HSE06 run on RhB (space group P63/mmc), r2SCAN structure finished: product of bulk resistivity and electron mean free path for current along a, with constant mean free path = 25.2 ×10⁻¹⁶ Ω m², (ρ₀λ)_c, constant mean free path = 13.6 ×10⁻¹⁶ Ω m², product of bulk resistivity and electron mean free path ρ_0λ (constant λ, conductivity averaged over directions) = 19.6 ×10⁻¹⁶ Ω m²
r2SCAN+rVV10 run on zinc blende AlN with Gd on 25% of the cation sites, stress-free, one quasi-random Al36Gd12N48 cell (remark: not checked against measurements) finished: a-axis lattice constant = 4.596 angstrom
PBEsol run on Al3Zr (zirconium trialuminide) (space group No. 139), random vacancies on the Al sublattice, D0_23 structure, 5.8 defects per 100 lattice sites, i.e. 8% of the Al sublattice finished: density of states at the Fermi level = 0.38 states/(eV atom)
DD-RSH-CAM run on diamond cubic Si (space group Fd-3m), Na on Si's site (remark: a charge may not be stable) finished: charge-state transition level (0/-1) referenced to the VBM = 0.83 eV, charge-state transition level (0/-1) under the CBM = 0.26 eV, charge-state transition level (-1/-2) referenced to the VBM = 1.03 eV, charge-state transition level (-1/-2) under the CBM = 0.05 eV
ωB97X-D3(BJ) run on gaseous SiF(OMe)3⁺, doublet, cation of: fluorotrimethoxysilane finished: distance between Si and F = 1.564 angstrom, smallest silicon–oxygen internuclear separation (central atom to ligand) = 1.575 angstrom, maximum Si–O distance (central atom to ligand) = 1.751 angstrom, F-Si-O bond angle (min.) = 104 °, largest ∠F–Si–O = 116 °, minimum O-Si-O angle = 97 °
PBEsol ΔSCF on r2SCAN+rVV10 geometries run on hydroxylated α-cristobalite SiO2(101) (single silanols, 4.9 OH/nm²), O atom (in BCl3HHfO2; bonded to B and Hf; accepting an H bond from O) of the adsorbed product of the step B-O-H* + HfCl4 → B-O-HfCl3* + HCl (earlier: BCl3 binds at O-H and loses Cl as HCl, then H2O replaces the grafted group's Cl with OH, releasing HCl (twice)), coverage = 0.61/nm2 (remark: not checked against measurements; the product may have lower forms) finished: ΔBE(O 1s) vs. gas-phase H2O (reference O bonded to 2 H) = -2.65 eV
r2SCAN+rVV10 run on bare Ru(0001), NH3 adsorbed on a full inhibitor layer of aniline (bound by aniline → C6H6N* + ½ H2; 1.9 per nm²), 1.57 nm² cell finished: d(N_ads–Ru_surf), shortest = 2.18 angstrom, d(H_ads–N_surf), shortest = 1.86 angstrom, q_Bader of the adsorbed molecule = 0.11 e
HSE06 run on wurtzite zinc oxide (space group No. 186), N_O-N_O, charge +1, spin 1/2, about C1 symmetry, nucleus: O with 4 Zn at 1.92 to 1.98 Å, 3.82 Å from the atom with the most spin (remark: this charge is never the stable one) finished: ¹⁷O A-tensor eigenvalue of smallest magnitude = -12.6 MHz, intermediate-magnitude principal value of the ¹⁷O hyperfine tensor = -12.6 MHz, ¹⁷O principal hyperfine coupling constant (largest in magnitude) = -20.6 MHz, core correction A_1c to the ¹⁷O Fermi-contact hyperfine coupling = 1.91 MHz
LAK on r2SCAN geometries run on a-InGaZnO4, Zn atom (bonded to 4 O; 3.81 Å from the defect) at interstitial H (charge -1; as a hydroxyl; nearest metals Zn at 2.2 Å, Zn at 2.3 Å, Ga at 2.4 Å, In at 2.7 Å and In at 3.0 Å) (remark: such values missed their lab check; a learned potential made the glass; it may ionize in a larger cell; metals trap two of the electrons, and in HSE06 such forms are almost never as stable as charge +1; includes a lasting rearrangement of the glass) finished: C_Q (e²qQ/h) of ⁶⁷Zn = -20.7 MHz
r2SCAN+rVV10 run on polar orthorhombic (Pca21) ZrO2 with La on 6.25% of the cation sites, Ge on 3.12% of the cation sites and compensating vacancies on 1.56% of the O sites, stress-free, one quasi-random Zr29La2GeO63 cell finished: ECN(La) = 7.1, d_mean(La), bond length = 2.396 angstrom, ECN(Zr) = 6.5, d_mean(Zr), bond length = 2.142 angstrom, ECN(Ge) = 4.0, d_mean(Ge), bond length = 1.804 angstrom
r2SCAN+rVV10 run on indium-doped AlN, hexagonal BN-like polymorph with planarity enforced, 25% cation-site doping, fully relaxed Al36In12N48 supercell, one special quasi-random structure finished: mean Bader charge on Al atoms = 2.51 e, mean Bader charge on In atoms = 1.64 e, mean Bader charge on N atoms = -2.30 e
optB88-vdW//rev-vdW-DF2 run on Ir(CH3C(O)CC(CH3)O)(acac)2 adsorbed on Ir(111) precovered with 15.5 Si per nm², 1.61 nm² cell, acac: acetylacetonate (remark: the same calculation in rev-vdW-DF2 missed its lab check on clean surfaces; an adsorbed state may be short-lived; it binds differently on the clean surface) finished: ΔΔE_ads vs. clean surface (positive = weaker binding) = 0.17 eV
transition-state theory on PBEsol with r2SCAN+rVV10's prefactor run on Cl_1 on clean AlN(10-10) (remark: the same calculation in r2SCAN+rVV10 missed its lab check on barriers) finished: per-path rate constant for hopping in the direction with the second-lowest barrier at 25 °C = 2.2e-13 s⁻¹, per-path rate constant for hopping in the direction with the second-lowest barrier at 100 °C = 2.8e-08 s⁻¹, per-path rate constant for hopping in the direction with the second-lowest barrier at 250 °C = 0.018 s⁻¹, per-path rate constant for hopping in the direction with the second-lowest barrier at 400 °C = 31 s⁻¹
r2SCAN+rVV10 run on freestanding ZrO2 membrane with (110) faces and 8 cation layers, derived from the polar oIII polymorph (Pca2_1), polar axis along [001], (1×2) surface cell, no adsorbates (remark: this method missed its lab check) finished: relative change in interlayer spacing from the bulk value for cation layers 1 and 2 (layer 1 at the surface, mean of the two faces) = -17.3 %, relative change in interlayer spacing from the bulk value for cation layers 2 and 3 (layer 1 at the surface, mean of the two faces) = 8.0 %, relative change in interlayer spacing from the bulk value for cation layers 3 and 4 (layer 1 at the surface, mean of the two faces) = -5.7 %, relative change in interlayer spacing from the bulk value for cation layers 4 and 5 (layer 1 at the surface, mean of the two faces) = 3.5 %
HSE06 (relaxed in HSE06) run on self-trapped holes (a peroxide at charge +2) in amorphous In-Zn oxide (In:Zn = 1:3), mean over sites at the top of the valence band (remark: a learned potential made the glass; not checked against measurements, and a related check on crystals missed) finished: defect correlation energy U_eff = -0.59 eV
HSE06 run on Dy2O3 (space group Ia-3), Si on O's site (remark: this charge state isn't settled) finished: closest silicon–oxygen distance, charge state +6 = 1.62 angstrom, displacement of Si from the lattice site in charge state +6 = 2.35 angstrom, closest silicon–oxygen distance, charge state +5 = 1.62 angstrom, displacement of Si from the lattice site in charge state +5 = 2.41 angstrom, closest silicon–oxygen distance, charge state +4 = 1.67 angstrom, displacement of Si from the lattice site in charge state +4 = 2.37 angstrom
r2SCAN+rVV10 on rescaled r2SCAN geometries run on TiAl (titanium aluminide) (space group No. 123), N at a vacancy trap on the Ti sublattice, N coordinated by 2 Al and 3 Ti, vacancy formation energy included, N from NH3 releasing H2, removed Ti referenced to elemental Ti (remark: not checked against measurements; run without spin, though r2SCAN would give the crystal moments; a site further from the vacancy may bind it more) finished: heat of solution without zero-point correction = 0.67 eV, solution energy E_sol with r²SCAN ZPE = 0.25 eV
DD-r2SCAN run on zinc blende gallium arsenide, W_i, lowest-energy configuration for each charge state finished: charge-state transition level (+2/+1) referenced to the VBM = 0.44 eV, ∂(ε(+2/+1) − E_VBM)/∂P = -21 meV/GPa, linear pressure coefficient of E_CBM − ε(+2/+1) = 135 meV/GPa
transition-state theory on HSE06-D3(BJ)//r2SCAN+rVV10 run on amorphous Si3N4 with surface densities of 4.3 NH2 and 4.3 NH per nm², reaction [C5H7O2]* + HfCp(NMe2)3 → NMe2* + [C5H7O2]Hf(C5H5)(NMe2)2 (HfCp(NMe2)3 = (cyclopentadienyl)tris(dimethylamido)hafnium) at a full inhibitor layer of acetylacetone (enol) (bound by Hacac + NH2* → C5H7O2* + NH3; 3.4 per nm²), 10 Pa gas pressure, 1.16 nm² cell (remark: not checked against measurements; a structure isn't fully relaxed; from a constrained structure, not a true saddle; its edge-sharing tetrahedra may be unusually reactive; one patch of a glass that a learned potential made; other bonds change too; the slab has a lower form; with estimated vibrations) finished: Arrhenius activation energy at 250 °C, relative to the adsorbed state = 5.49 eV, log10 of the surface reaction rate constant relative to the adsorbed state, k in s⁻¹, T = 250 °C = -39.8, base-10 logarithm of the reactive sticking coefficient, 250 °C = -55.3
r2SCAN+rVV10 run on Zn/Zr co-doped rocksalt AlN with 4.17% Zn and 4.17% Zr on the cation sites, fully relaxed Al44Zn2Zr2N48 supercell, one special quasi-random structure (remark: not checked against measurements) finished: a-axis lattice constant = 4.082 angstrom
PBE0-D3(BJ) on r2SCAN+rVV10 geometries run on fluorine-doped silicate glass (SiOF) with 7 at% F (Si36F8O68 supercell), one N2 molecule, at the migration bottleneck of one model cell, inside a ring containing 9 Si and 9 O, centre 1.68 Å from the nearest atom of the guest-free glass, minimum guest–host distance 2.48 Å (N–F) (remark: not checked against measurements; the glass is a bond-switching model) finished: activation energy of permeability (peak of the lowest-barrier path across the glass, gas-phase reference) = 1.00 eV, diffusion barrier (highest point on the lowest-barrier path through the glass, relative to the lowest-energy site) = 1.27 eV
HISS run on an O vacancy with added 2 F near the interface of amorphous Al2O3 on amorphous InGaZnO4, 1.5 Å into the amorphous InGaZnO4 from interface 1 (remark: one site in one model; the carrier is trapped on other atoms nearby; not checked against measurements) finished: total detachment energy of 2 F to free atoms at unchanged charge state 0 = 10.13 eV, E_bind(2 F) referenced to free atoms, positive for binding, at E_F = E_C of a-InGaZnO4 = 10.13 eV
LAK run on orthorhombic platinum dibismuthide, r²SCAN geometry, a < b < c setting (remark: without dispersion, so weakly bound layers or chains may lie too far apart) finished: specific Sharvin conductance, (111) plane = 0.166 ×10¹⁵ S/m²
r2SCAN on r2SCAN+rVV10 geometries run on (-111)-oriented monoclinic HfO2 after surface hydroxylation (2.3 × 10¹⁴ terminal and 2.3 × 10¹⁴ bridging OH groups/cm²), Si atom (bonded to 3 O and C, and to O of the surface) of intact adsorbed (3-aminopropyl)triethoxysilane, coverage = 0.76/nm2 (remark: partly dissociated, with a bond stretched by over 18%; a bond of the surface opens) finished: atoms-in-molecules (AIM) charge on Si in the ground state = 3.12 e, net Bader charge of the core-ionized silicon atom, core-hole charge included = 2.96 e, Bader electrons gained by the adsorbate upon core-hole creation (overestimates the charge transfer) = 0.28